First-principles data

transition-state theory on r2SCAN+rVV10 (no better than guessing on published processes) predicts that the initial uptake of tricarbonyl(trimethylenemethane)ruthenium after the inhibitor aniline (100 Pa; a full layer wherever it stays) on clean Ru(0001) vs. amorphous Ta2O5 with 4.7 OH/nm² (precursor pressure of 10 Pa) (remark: this method missed its lab check on sticking probabilities; first steps on ideal surfaces, not a film's selectivity; one patch of a glass that a learned potential made; the slab has a lower form; this approach missed its lab check on selectivity; uptake on Ru(0001) may be too high; uptake on Ta2O5 may be too low) has an orders of magnitude by which uptake on Ru(0001) is faster than on Ta2O5 at 250 °C of 24.0 and an orders of magnitude by which uptake on Ru(0001) is faster than on Ta2O5 at 350 °C of 20.9.